Computed values

Calculations on the reaction Rh(MeCp)(chd)* → Rh(MeCp)* + chd* on Rh(211) precovered with 7.9 O per nm² (1.78 nm² cell, chd: 1,3-cyclohexadiene) with optB88-vdW//rev-vdW-DF2 (remark: the same calculation in rev-vdW-DF2 missed its lab check on clean surfaces' barriers; the layer rearranges into a higher form than its reference, and a lower one may exist; an adsorbate's ring lies on the surface, and has nearly left its metal; the barrier may be too high, as the path starts above the reactants' lowest state; the surface itself rearranges) yield an activation energy from the adsorbed reactant of 0.78 eV.